Simulation summary

Q: What does r2SCAN give for NaLiPtH₄ [I4̄m2]?
A: The mean atomic volume is 11 Å³/atom.

Q: What does PBEsol give for MoGeSi [I4mm]?
A: The density of electronic states g(E) within roughly 0.2 eV on either side of the Fermi level is 0.126 states/eV per atom.

Task: estimate the PET-OMat-S+D3(BJ) (machine-learned potential) result for ordered GaSb₀.₈As₀.₂ [I4̄].
Answer: modulus of rigidity (Hill average) 31.04 GPa, Hill-averaged Young's modulus 77.95 GPa, C11 87.85 GPa, C12 32.01 GPa, C13 39.45 GPa and C33 81.44 GPa

Task: estimate the rev-vdW-DF2 result for a (100) slab of ordered Ta₀.₅Nb₀.₅N [Imm2] (7.3 Å film) (remark: doubtful: it includes the strain energy of another functional's geometry).
Answer: E_surf 3.4 J m⁻²